Computed values

reactant complex of the gas-phase ligand exchange Rh(acac)3 + AlH3 → RhH(acac)2 + AlH2(acac), singlet; acac: acetylacetonate | ωB97X-D3(BJ) | d(Rh–O) for the bond broken by the reaction 2.01 angstrom | Mayer bond order of the reaction's scissile Rh–O bond 0.84 | d(Al–H) for the bond broken by the reaction 1.59 angstrom | Mayer bond order of the reaction's scissile Al–H bond 0.95 | Rh-H internuclear distance for the bond formed in going from reactants to products 3.52 angstrom | Mayer bond order for the rhodium–hydrogen bond established in the course of the reaction 0.00
gaseous Rh(OH)2⁺, singlet, cation of: dihydroxorhodium | ωB97X-D3(BJ) (remark: a ground state's spin is unsure) | r(Rh-O) (center to ligand) 1.770 angstrom | ∠O–Rh–O 141 deg